First-principles data

Formula  Space group  System  Functional  Result
MoBO₃  C2/c  -  Boltzmann equation in r2SCAN+U  proportion of κ_lat due to intermode phonon tunnelling at 300 K (Boltzmann transport, r²SCAN+U) 0.82 %; average frequency-normalised phonon broadening at 300 K from r2SCAN+U Boltzmann transport calculations 0.60 %
Fe3Sn  Pm-3m  -  r²SCAN  incompressibility 141 GPa
Ca₂Hf₂TiSn₃O₁₄  Cc  -  HSE  calculated energy gap 4.7 eV
Pt₂HfAl  P6₃/mmc  spin-orbit: if heavy  the Boltzmann equation for a metal (on r2SCAN's electron-phonon coupling, with PBEsol's spin-orbit correction)  ρph(300 K) from r2SCAN with any SOC correction 23.48 uOhm cm; electrical resistivity due to phonon scattering at 300 K in the direction of highest conductivity (r²SCAN plus any spin-orbit coupling correction) 17.29 uOhm cm; ρ_max/ρ_min over directions (r2SCAN, SOC-corrected where applicable) 4.79; conduction-electron mean free path at 300 K calculated with r2SCAN plus any correction for spin-orbit interaction 9.4 nm; electron mean free time in the Drude model at 300 K 13.3 fs; r2SCAN resistivity of a square wire of width 8 nm at 300 K, including any spin-orbit correction 30.8 uOhm cm